{"formula": "tetragonal P42/nmc Hf0.5Zr0.5O2 with Y substituting 12.5% of the cation sites and F substituting 6.25% of the anion sites", "case": "fully relaxed, single Hf14Zr14Y4O60F4 SQS", "xc": "DFT (LDA)", "remark": "the same calculation in r2SCAN+rVV10 missed its lab check", "ΔE relative to the polar Pca2_1 phase [meV per formula unit]": 17.9}
{"formula": "RhAl", "sg": "Pm-3m", "case": "magnesium diffusing by the vacancy mechanism, replacing aluminum, with an aluminum-site vacancy as its partner", "xc": "PBEsol on r2SCAN geometries", "remark": "not checked against measurements", "solute–vacancy binding enthalpy at 0 K (positive when the pair is bound) [eV]": -0.08}
{"formula": "hydroxylated α-Al2O3(0001) slab carrying 15.3 bridging OH groups per square nanometre", "case": "reaction O-AlMeCl* + N2O → O-AlCl(OMe)* + N2 (oxidant's insertion; following O-H* + AlMe2Cl → O-AlMeCl* + CH4; the grafted Al is bonded to one O and two OH of the surface), lateral cell size 1.37 nm²", "xc": "r2SCAN+rVV10", "reaction-induced change in the cell's outward surface dipole, with any gaseous byproduct removed, relative to the surface before the step [e Å]": 0.15}
{"formula": "a-InGaZnO4 terminated by OH at an areal density of 6.9 nm⁻²", "case": "band of the Ga-O stretch of O bonded to Ga and Si (one mode per cell) at the reacting site before the step O-SiH2(NEt2)* + H2O → O-SiH2(OH)* + HNEt2 (earlier: SiH2(NEt2)2 binds at O-H and loses NEt2 as HNEt2), A_cell = 1.2 nm²", "xc": "r2SCAN+rVV10", "remark": "not checked against measurements; one small patch, and a learned potential made the glass", "IIR per cell (E ⊥ surface) [km/mol]": 12}
{"formula": "O2* dissociation to 2 O* on Ru(0001) + 3.1 Me-amd/nm²", "case": "1.59 nm² cell, Me-amd: N,N'-dimethylacetamidinate", "xc": "harmonic transition-state theory on optB88-vdW//rev-vdW-DF2", "remark": "the same calculation in rev-vdW-DF2 missed its lab check on clean surfaces' barriers; any barrier to entering the layer is left out", "log₁₀ of the reaction probability per gas-surface collision at 300 °C, without blocking by the layer": 0.0}
{"formula": "amorphous Si3N4 with NH2 and NH surface densities of 4.3 and 4.3 nm⁻²", "case": "etch step (*N)3Si(NH2) + HF(g) + NH3(g) → (*N)2SiF(NH2) + *NH + NH3(g) (HF breaking the Si-N back bond, with NH3 as the proton's relay), initial coordination shell of the reacting Si: 4 N at 1.73, 1.73, 1.79 and 1.79 Å, scissile bond 1.79 Å, supercell area 1.16 nm²", "xc": "HSE06-D3(BJ)//r2SCAN+rVV10", "remark": "not checked against measurements; one patch of a glass that a learned potential made; one site of one small amorphous model; the surface is metastable, as it has a lower form", "co-adsorption energy of the two reactant molecules (negative if bound) [eV]": -1.44}
{"formula": "amorphous oxide of Ga and Zn in the atomic ratio 5:1", "case": "O atom (bonded to 4 Ga; 2.79 Å from the defect) at an O vacancy (charge 0; the missing O was bonded to 3 Ga; nearest metals Ga at 1.5 Å, Ga at 1.5 Å, Ga at 2.4 Å, Ga at 2.9 Å and Ga at 3.3 Å)", "xc": "DFT (r2SCAN)", "remark": "not checked against measurements; a learned potential made the glass; with the core hole its sign may differ", "ΔEB(O 1s, initial state) with respect to the pristine-film O average [eV]": 0.28, "initial-state O 1s core-level binding energy shift relative to the same atom in the defect-free structure [eV]": 0.33}
{"formula": "wurtzite GaN", "case": "pair made of iron at the gallium position and phosphorus at the nitrogen position, charge 0, C3v symmetry, local vibrational mode: the 2nd highest of 2, mainly a stretch of Fe-P, in a phonon gap", "xc": "HSE06 at r2SCAN's lattice", "remark": "its lab check passed, but had no case like this", "harmonic frequency [cm-1]": 448}
{"formula": "W", "sg": "Im-3m", "case": "free-standing 1.12 nm thick (110) film, 5 atomic layers, with 7 H atoms/nm² adsorbed in an ordered layer on the top face", "xc": "PBEsol + non-self-consistent spin-orbit coupling on rescaled r2SCAN geometries", "DOS(EF) normalised by the number of atoms in the conductor [states/(eV atom)]": 0.664}
{"formula": "NbB2", "sg": "P6/mmm", "case": "O trapped at a vacancy of B, O next to 1 B, including the vacancy's formation, O taken from H2O with release of H2, removed B referred to the pure element", "xc": "PBEsol on rescaled r2SCAN geometries", "remark": "not checked against measurements; the real crystal is probably full of vacancies, unlike this ideal one", "solution energy E_sol excluding zero-point energy [eV]": 3.68, "ZPE-corrected solution energy (ZPE from r2SCAN) [eV]": 3.47}
{"formula": "ordered Mg0.5Zn0.5Se", "sg": "P-4m2", "case": "manganese at the zinc position, ordered compound, μi set to the pure elements", "xc": "hybrid DFT (HSE06)", "remark": "a hybrid suits this metal reservoir poorly; not checked against measurements", "defect formation energy with EF halfway between the VBM and CBM [eV]": -0.87, "defect charge state q (EF at midgap) [e]": 0.00, "formation energy E_f of the defect with charge 0 for a Fermi level at the top of the valence band [eV]": -0.87}
{"formula": "Ru(acac) adsorbed on Al-terminated RuAl(100) precovered with 7.4 Al per nm²", "case": "1.61 nm² cell, acac: acetylacetonate", "xc": "RPBE//rev-vdW-DF2", "remark": "the same calculation in rev-vdW-DF2 missed its lab check on clean surfaces; the surface itself rearranges", "ΔE_form (ref. Ru(s), CH4(g), H2O(g), H2(g)) [eV]": 5.16}
{"formula": "HfN", "sg": "Fm-3m", "case": "C bound to the N vacancy", "xc": "RPBE on rescaled r2SCAN geometries", "remark": "not checked against measurements", "common logarithm of the vacancy content per matrix atom that puts half of the C in C–vacancy complexes at 100 °C": -77.9, "common logarithm of the vacancy content per matrix atom that puts half of the C in C–vacancy complexes at 400 °C": -42.8, "common logarithm of the vacancy content per matrix atom that puts half of the C in C–vacancy complexes at 800 °C": -26.5}
{"formula": "amorphous phase of GeS2", "case": "reaction S-S + NH3 → S-NH2 + H-S of one molecule with one S-S bond, at one 2.06 Å bond picked as typical, with the attacked S bonded to 2 S, and the leaving S to 1 S and 1 Ge at an angle of 96° to the bond, in the product", "xc": "r2SCAN+rVV10", "remark": "a learned potential made the glass", "distance d between the S at the site of attack and the leaving S [Å]": 3.12, "distance from the molecule-derived N to the attacked S site [Å]": 1.73, "N–H distance (N from the molecule, H the transferred atom) [Å]": 4.31, "distance between the leaving S and the transferred H [Å]": 1.35}
{"formula": "amorphous Ga2O3", "case": "one triplet O2 molecule, at one cell's bottleneck, centred 1.44 Å from the nearest atom of the undisturbed glass, closest contact O to Ga 2.16 Å", "xc": "transition-state theory on r2SCAN+rVV10", "remark": "not checked against measurements; a learned potential made the glass; bonds of the glass change; the search can miss sites where the gas takes an electron or reacts; the gas only turns or shifts at the saddle; the gas is partly an ion, which semilocal DFT favours; some of the gas's spin passes to the glass; the barrier is only a lower bound for its path; a lower path may be missing; uncertain by an order of magnitude or more; a real film may be far more permeable", "log10 permeability coefficient (mol m⁻¹ s⁻¹ Pa⁻¹) for that cell at 25 °C, dilute gas": -75.2, "log10 permeability coefficient (mol m⁻¹ s⁻¹ Pa⁻¹) for that cell at 200 °C, dilute gas": -53.1, "log10 permeability coefficient (mol m⁻¹ s⁻¹ Pa⁻¹) for that cell at 400 °C, dilute gas": -41.9}
{"formula": "gas-phase dissociative electron attachment e⁻ + PCl2(NHtBu) → PCl(NHtBu)⁻ + Cl", "xc": "CCSD(T)//ωB97X-D3(BJ)", "remark": "not checked against measurements", "thermochemical onset at 0 K [eV]": 2.14}
{"formula": "wurtzite Al0.67Sc0.33N in which Zn replaces 4.17% of the cations and O replaces 4.17% of the anions", "case": "no applied stress, one quasirandom Al30Sc16Zn2N46O2 supercell, lowest-energy route found for polarity inversion of 48 f.u., path unconstrained", "xc": "HSE06 on r2SCAN+rVV10 geometries", "calculated bandgap energy (at the transition state) [eV]": 4.08}
{"formula": "amorphous HfO2 with 6.7 OH per nm²", "case": "adsorbed product of the step O-H* + ZnEt2 → O-ZnEt* + C2H6, coverage 0.84 per nm²", "xc": "r2SCAN on r2SCAN+rVV10 geometries", "remark": "one small patch, and a learned potential made the glass; the product may have lower forms", "change in the vacuum energy level from the adsorbate-free to the adsorbate-covered surface [eV]": 0.14}
{"formula": "aqueous cleavage of the Ga-O bond of Ga(OH)2(H2O)-OZn(OH)(H2O)2 (a cluster model of an oxide of In, Ga, Zn or Sn, such as IGZO or ITO) by H2O2 (keeping its O-O bond)", "case": "3 additional explicit H₂O, etchant at 1 mol L⁻¹, path starting with binding of the new group at the metal center", "xc": "ωB97M-V/C-PCM//B3LYP-D4", "remark": "this method missed its lab check; includes the metal's uptake of water; the metal may hold too few waters; forms with a further bridge, which can be much lower, were left out", "ΔGRC relative to isolated reactants (T = 25 °C) [kJ/mol]": -21.1, "relative Gibbs energy of TS1 (Ga-O bond forming and H transfer, 25 °C, separated reactants taken as zero) [kJ/mol]": -6.7, "Gibbs free energy change from the separated reactants to the bond-intact intermediate bearing a new non-water ligand on the metal center at 25 °C [kJ/mol]": -7.2, "ΔG_TS2 relative to the free reactants (Ga-O breaking, T = 25 °C) [kJ/mol]": 21.6}
{"formula": "clean RuO2(110) surface", "case": "ordered monolayer of the thiol C4H10S (R-SH → RS* + H*, R = butyl, H* on a surface anion), packing density 3.4 molecules/nm², 2 per supercell", "xc": "BEEF-vdW on rev-vdW-DF2 geometries", "remark": "this kind of calculation missed its lab check; r2SCAN+rVV10's magnetism here may be an artefact; such changes were mostly too negative; without spin, though the layer may be magnetic", "coating-induced work function change [eV]": -0.75}
{"formula": "reaction cyclo[C(CH2)CCHCHCH]* → cyclo[C(CH)CCHCHCH]* + H* on Si-terminated PtSi(011) (axes b < a < c) precovered with 15.8 Si per nm²", "case": "lateral cell area: 1.58 nm²", "xc": "RPBE//rev-vdW-DF2", "remark": "the surface itself rearranges; the layer rearranges into a lower form than its reference; an adsorbed state may be short-lived; the layer rearranges into a higher form than its reference, and a lower one may exist; the search may have missed a lower arrangement of the layer", "transition-state energy relative to the separately adsorbed products [eV]": 1.12}
{"formula": "amorphous SiOCN (hydrogen content 11 at.%, cell composition Si40O40N18C10H14)", "case": "reaction Si-N + H2S → Si-SH + H-N of one molecule with one Si-N bond, one 1.72 Å Si-N bond singled out for a low TS, attacked Si center bearing 1 O and 3 N, outgoing N attached to 1 H and 2 Si with its other bonds 116° and 116° from the one that breaks", "xc": "PBE0-D3(BJ) on r2SCAN+rVV10 geometries", "remark": "the same calculation in r2SCAN+rVV10 missed its lab check on reaction energies; the glass is a bond-switching model; the attacked bond doesn't fully break", "ΔE_rxn (vs. free molecule + empty glass, negative = favourable) [eV]": -0.15}
{"formula": "amorphous mixed oxide of indium, gallium and zinc in the atomic proportions 2:1:3", "case": "Zn atom (bonded to 4 O; 3.93 Å from the defect) at an O vacancy (charge +2; the missing O was bonded to 2 In and 2 Zn; nearest metals Zn at 2.1 Å, In at 2.3 Å, In at 2.3 Å, Zn at 2.4 Å and Zn at 3.5 Å)", "xc": "HSE06 on r2SCAN geometries", "remark": "such values missed their lab check; a learned potential made the glass; the sign means little, as η is near 1", "nuclear quadrupole coupling constant C_Q of ⁶⁷Zn [MHz]": -17.3}
{"formula": "Si vacancy near the interface of an Al2O3 layer on 4H-SiC(0001)", "case": "4.0 Å into the 4H-SiC from interface 2, the C face, (000-1), of 4H-SiC against Al2O3, at a site bonded to 4 C, Fermi level at the VBM of 4H-SiC, against Si", "xc": "DFT (r2SCAN)", "remark": "one site in one model; involves a charge that breaks a bond of the interface's own; a broken-symmetry spin state; not checked against measurements", "E_f (q = -1) [eV]": 8.03}